Computed values

Q: What does HSE06 on r2SCAN geometries give for an In atom (bonded to 6 O; 2.90 Å from the defect) at an O vacancy with one H 3.5 Å away (charge -1; as H on metal; the missing O was bonded to 2 In and 1 Ga; the metals nearest to the vacant site are In at 1.7 Å, In at 1.8 Å, In at 2.1 Å, In at 3.0 Å and In at 3.6 Å) in amorphous mixed oxide of indium, gallium and zinc in the atomic proportions 4:1:1 (remark: such values missed their lab check, which had only other elements; a learned potential made the glass; it may ionize in a larger cell; metals trap two of the electrons, and in HSE06 such forms are almost never as stable as charge +1; the sign means little, as η is near 1)?
A: The quadrupole coupling C_Q of ¹¹⁵In is 145 MHz.

Task: estimate the HSE06 on r2SCAN geometries result for an In atom (neighbours O at 2.04, 2.11, 2.23 and 2.25 Å; H at 1.89 Å; nearest metal In at 3.08 Å; 1.89 Å from the defect) at interstitial H (charge -1; as H on metal; nearest metals In at 1.9 Å, In at 2.0 Å, In at 2.9 Å, Zn at 3.1 Å and Zn at 3.4 Å) in amorphous indium-zinc oxide (5:1 In:Zn) (remark: such values missed their lab check, which had only other elements; a learned potential made the glass; usually not the lowest form at this charge).
Answer: quadrupole coupling C_Q of ¹¹⁵In 297 MHz and field-gradient asymmetry η 0.53

Task: estimate the LAK on r2SCAN geometries result for an In atom (bonded to 6 O; 2.48 Å from the defect) at interstitial H (charge -1; as a hydroxyl; nearest metals In at 2.5 Å, Zn at 2.5 Å, In at 2.6 Å, In at 2.7 Å and In at 3.0 Å) in amorphous indium-zinc oxide (2:1 In:Zn) (remark: such values missed their lab check, which had only other elements; a learned potential made the glass; it may ionize in a larger cell; metals trap two of the electrons, and in HSE06 such forms are almost never as stable as charge +1).
Answer: quadrupole coupling C_Q of ¹¹⁵In 221 MHz

Q: What does LAK on r2SCAN geometries give for an In atom (bonded to 6 O; 2.21 Å from the defect) at an O vacancy with one H 4.0 Å away (charge +1; as H on metal; the missing O was bonded to 1 In and 2 Zn; the metals nearest to the vacant site are Zn at 1.8 Å, In at 2.2 Å, Zn at 2.3 Å, In at 2.8 Å and Ga at 3.1 Å) in amorphous InGaZnO4 cooled from the melt at 270 K/ps (remark: such values missed their lab check, which had only other elements; a learned potential made the glass; includes a lasting rearrangement of the glass; the sign means little, as η is near 1)?
A: The quadrupole coupling C_Q of ¹¹⁵In is -208 MHz.

Q: What does LAK on r2SCAN geometries give for an In atom (bonded to 5 O and 1 H; to 6 O without the defect; 1.91 Å from the defect) at an O vacancy with one H 6.8 Å away (charge +1; as H on metal; the missing O was bonded to 2 In, 1 Ga and 1 Zn; the metals nearest to the vacant site are Zn at 1.9 Å, In at 1.9 Å, Ga at 2.3 Å, In at 2.5 Å and In at 3.4 Å) in amorphous mixed oxide of indium, gallium and zinc in the atomic proportions 3:2:1 (remark: such values missed their lab check, which had only other elements; a learned potential made the glass; includes a lasting rearrangement of the glass)?
A: The quadrupole coupling C_Q of ¹¹⁵In is -122 MHz.

Task: estimate the HSE06 on r2SCAN geometries result for an In atom (bonded to 6 O; 3.02 Å from the defect) at interstitial H (charge +1; as a hydroxyl; nearest metals Zn at 2.6 Å, In at 2.6 Å, In at 2.7 Å, In at 2.7 Å and In at 2.8 Å) in amorphous mixed oxide of indium, gallium and zinc in the atomic proportions 5:1:3 (remark: such values missed their lab check, which had only other elements; a learned potential made the glass).
Answer: quadrupole coupling C_Q of ¹¹⁵In 147 MHz

Task: estimate the HSE06 on r2SCAN geometries result for an In atom (with a share of the trapped electrons; neighbours O at 2.05, 2.19 and 2.27 Å; nearest metal In at 2.91 Å; 1.8 Å from the defect) at an O vacancy with one H 2.5 Å away (charge -1; as H on metal; the missing O was bonded to 2 In, 1 Ga and 1 Zn; the metals nearest to the vacant site are In at 1.8 Å, In at 1.9 Å, Ga at 2.3 Å, Zn at 2.5 Å and Zn at 3.7 Å) in amorphous mixed oxide of indium, gallium and zinc in the atomic proportions 1:3:2 (remark: such values missed their lab check, which had only other elements; a learned potential made the glass; metals trap two of the electrons, and in HSE06 such forms are almost never as stable as charge +1).
Answer: quadrupole coupling C_Q of ¹¹⁵In -383 MHz and field-gradient asymmetry η 0.67

Q: What does r2SCAN give for an In atom (bonded to 6 O; 2.98 Å from the defect) at interstitial H (charge +1; as a hydroxyl; nearest metals In at 2.5 Å, In at 2.6 Å, Ga at 2.6 Å, In at 3.0 Å and In at 3.3 Å) in amorphous indium-gallium oxide (2:1 In:Ga) (remark: such values missed their lab check, which had only other elements; a learned potential made the glass)?
A: The quadrupole coupling C_Q of ¹¹⁵In is 269 MHz and the field-gradient asymmetry η is 0.81.

Q: What does LAK on r2SCAN geometries give for an In atom (bonded to 6 O; 2.52 Å from the defect) at an O vacancy holding one H (charge +1; as H on metal; the missing O was bonded to 4 In; nearest metals In at 2.3 Å, In at 2.4 Å, In at 2.5 Å, In at 2.5 Å and In at 3.0 Å) in amorphous-phase In2O3 (remark: such values missed their lab check, which had only other elements; a learned potential made the glass)?
A: The quadrupole coupling C_Q of ¹¹⁵In is 172 MHz.

Task: estimate the LAK on r2SCAN geometries result for an In atom (with a share of the trapped electrons; neighbours O at 2.23, 2.27, 2.32, 2.35 and 2.39 Å; nearest metal In at 2.86 Å; 1.78 Å from the defect) at an O vacancy with one H 3.2 Å away (charge -1; as H on metal; the missing O was bonded to 4 In; the metals nearest to the vacant site are In at 1.8 Å, In at 1.8 Å, In at 2.4 Å, In at 3.8 Å and In at 3.8 Å) in amorphous indium-gallium oxide (3:1 In:Ga) (remark: such values missed their lab check, which had only other elements; a learned potential made the glass; metals trap two of the electrons, and in HSE06 such forms are almost never as stable as charge +1).
Answer: quadrupole coupling C_Q of ¹¹⁵In -172 MHz and field-gradient asymmetry η 0.68

Task: estimate the HSE06 on r2SCAN geometries result for an In atom (bonded to 5 O at 2.03 to 2.35 Å) (the higher in coupling of 2 such) in amorphous mixed oxide of indium, gallium and zinc in the atomic proportions 3:1:1 (undefected host, quenched structure no. 7) (remark: such values missed their lab check, which had only other elements; a learned potential made the glass).
Answer: quadrupole coupling C_Q of ¹¹⁵In 290 MHz

Q: What does HSE06 on r2SCAN geometries give for an In atom (bonded to 5 O at 2.07 to 2.19 Å) in amorphous indium-gallium oxide (1:1 In:Ga) (undefected host, quenched structure no. 7) (remark: such values missed their lab check, which had only other elements; a learned potential made the glass)?
A: The quadrupole coupling C_Q of ¹¹⁵In is 136 MHz.

Q: What does r2SCAN give for an In atom (bonded to 5 O; 3.49 Å from the defect) at interstitial H (charge -1; as H on metal; nearest metals Ga at 1.5 Å, Ga at 3.0 Å, Ga at 3.0 Å, Ga at 3.2 Å and Ga at 3.3 Å) in amorphous indium-gallium oxide (1:5 In:Ga) (remark: such values missed their lab check, which had only other elements; a learned potential made the glass; usually not the lowest form at this charge; the sign means little, as η is near 1)?
A: The quadrupole coupling C_Q of ¹¹⁵In is 216 MHz and the field-gradient asymmetry η is 0.94.

Task: estimate the HSE06 on r2SCAN geometries result for an In atom (bonded to 5 O; 3.83 Å from the defect) at an O vacancy holding one H (charge -1; as H on metal; the missing O was bonded to 3 Ga; nearest metals Ga at 1.7 Å, Ga at 1.7 Å, Ga at 1.7 Å, Ga at 3.5 Å and Ga at 3.7 Å) in amorphous mixed oxide of indium, gallium and zinc in the atomic proportions 1:4:1 (remark: such values missed their lab check, which had only other elements; a learned potential made the glass; metals trap two of the electrons, and in HSE06 such forms are almost never as stable as charge +1).
Answer: quadrupole coupling C_Q of ¹¹⁵In 185 MHz

Q: What does HSE06 on r2SCAN geometries give for an In atom (bonded to 6 O; 3.72 Å from the defect) at an O vacancy holding two H (charge +2; as one H on metal and a hydroxyl; the missing O was bonded to 2 Ga and 1 Zn; nearest metals Ga at 1.8 Å, Zn at 1.9 Å, Ga at 2.8 Å, Ga at 3.2 Å and In at 3.5 Å) in amorphous mixed oxide of indium, gallium and zinc in the atomic proportions 10:1:1 (remark: such values missed their lab check, which had only other elements; a learned potential made the glass)?
A: The quadrupole coupling C_Q of ¹¹⁵In is 193 MHz.

Task: estimate the r2SCAN result for an In atom (bonded to 5 O; 3.98 Å from the defect) at an O vacancy holding two H (charge 0; as two H on metals; the missing O was bonded to 1 In, 1 Ga and 1 Zn; nearest metals Ga at 1.7 Å, Zn at 2.1 Å, In at 2.2 Å, Zn at 3.4 Å and Ga at 3.5 Å) in amorphous mixed oxide of indium, gallium and zinc in the atomic proportions 2:1:2 (remark: such values missed their lab check, which had only other elements; a learned potential made the glass).
Answer: quadrupole coupling C_Q of ¹¹⁵In 213 MHz and field-gradient asymmetry η 0.14

Task: estimate the HSE06 on r2SCAN geometries result for an In atom (bonded to 6 O; 2.74 Å from the defect) at interstitial H (charge +1; as a hydroxyl; nearest metals Zn at 2.5 Å, In at 2.5 Å, Ga at 2.7 Å, In at 2.7 Å and In at 2.9 Å) in amorphous mixed oxide of indium, gallium and zinc in the atomic proportions 2:1:1 (remark: such values missed their lab check, which had only other elements; a learned potential made the glass; includes a lasting rearrangement of the glass).
Answer: quadrupole coupling C_Q of ¹¹⁵In 182 MHz

Task: estimate the LAK on r2SCAN geometries result for an In atom (with a share of the trapped electrons; neighbours O at 2.12, 2.16 and 2.18 Å; H at 2.01 Å; nearest metal Zn at 2.68 Å; 1.53 Å from the defect) at an O vacancy holding one H (charge -1; as H on metal; the missing O was bonded to 1 In and 3 Zn; nearest metals In at 1.5 Å, Zn at 1.8 Å, Zn at 1.9 Å, Zn at 2.2 Å and In at 3.3 Å) in amorphous indium-zinc oxide (1:3 In:Zn) (remark: such values missed their lab check, which had only other elements; a learned potential made the glass; it may ionize in a larger cell; metals trap two of the electrons, and in HSE06 such forms are almost never as stable as charge +1).
Answer: quadrupole coupling C_Q of ¹¹⁵In 79 MHz and field-gradient asymmetry η 0.34

Q: What does LAK on r2SCAN geometries give for an In atom (bonded to 5 O; 3.02 Å from the defect) at an O vacancy holding two H (charge +2; as one H on metal and a hydroxyl; the missing O was bonded to 2 In and 2 Ga; nearest metals Ga at 1.9 Å, Ga at 2.4 Å, In at 2.5 Å, In at 3.0 Å and In at 3.4 Å) in amorphous In-Ga-Zn oxide (In:Ga:Zn = 2:3:1) (remark: such values missed their lab check, which had only other elements; a learned potential made the glass)?
A: The quadrupole coupling C_Q of ¹¹⁵In is 305 MHz.

Q: What does LAK on r2SCAN geometries give for an In atom (bonded to 5 O and 1 H; to 6 O without the defect; 2.02 Å from the defect) at an O vacancy holding two H (charge 0; as two H on metals; the missing O was bonded to 2 In, 1 Ga and 1 Zn; nearest metals In at 2.0 Å, In at 2.2 Å, Ga at 2.3 Å, Zn at 2.8 Å and Ga at 3.3 Å) in amorphous mixed oxide of indium, gallium and zinc in the atomic proportions 3:1:2 (remark: such values missed their lab check, which had only other elements; a learned potential made the glass; includes a lasting rearrangement of the glass; the sign means little, as η is near 1)?
A: The quadrupole coupling C_Q of ¹¹⁵In is -178 MHz.

Task: estimate the HSE06 on r2SCAN geometries result for an In atom (bonded to 5 O at 2.10 to 2.24 Å) in amorphous In-Zn oxide (In:Zn = 1:2) (defect-free, quenched sample 6) (remark: such values missed their lab check, which had only other elements; a learned potential made the glass).
Answer: quadrupole coupling C_Q of ¹¹⁵In 166 MHz

Q: What does r2SCAN give for an In atom (bonded to 5 O; 3.39 Å from the defect) at an O vacancy with one H 3.6 Å away (charge -1; as H on metal; the missing O was bonded to 1 In and 3 Zn; the metals nearest to the vacant site are In at 2.0 Å, Zn at 2.1 Å, In at 2.4 Å, In at 2.6 Å and Zn at 3.1 Å) in amorphous indium-zinc oxide (1:1 In:Zn) (remark: such values missed their lab check, which had only other elements; a learned potential made the glass; it may ionize in a larger cell; metals trap two of the electrons, and in HSE06 such forms are almost never as stable as charge +1)?
A: The quadrupole coupling C_Q of ¹¹⁵In is 245 MHz and the field-gradient asymmetry η is 0.45.